First-principles data

At the HSE06 on r²SCAN geometries level, an O atom (of a hydroxyl; neighbours Zn at 1.96 Å (which has 4 O), In at 2.03 Å (4 O); H at 0.993 Å; 0.99 Å from the defect) at interstitial H (charge +1; as a hydroxyl; nearest metals Zn at 2.5 Å, Ga at 2.7 Å, In at 2.8 Å, Zn at 3.0 Å and Zn at 3.1 Å) in amorphous In-Ga-Zn-O (In:Ga:Zn = 1:3:6) (remark: such values missed their lab check; a learned potential made the glass) shows an oxygen-17 quadrupolar coupling C_Q of 7.14 MHz and an EFG asymmetry parameter η of 0.71. According to HSE06 on r²SCAN geometries, an O atom (bonded to 1 In and 2 Ga; 3.11 Å from the defect) at an O vacancy (charge +2; the missing O was bonded to 2 Ga and 1 Zn; nearest metals Ga at 1.4 Å, Zn at 2.2 Å, Ga at 2.5 Å, Zn at 2.7 Å and Zn at 2.8 Å) in amorphous In-Ga-Zn-O (In:Ga:Zn = 2:1:3) (remark: such values missed their lab check; a learned potential made the glass; includes a lasting rearrangement of the glass) has an oxygen-17 quadrupolar coupling C_Q of 4.93 MHz.